## Ga6Te2SSe3, sheet
DFT-r2SCAN results
remark: doubtful
ionisation energy: 5.74 eV

## ZnCdSSe (11-20) surface (R3m, No. 160), 8.0 Å thick
DFT-PBEsol results
ionisation energy: 5.85 eV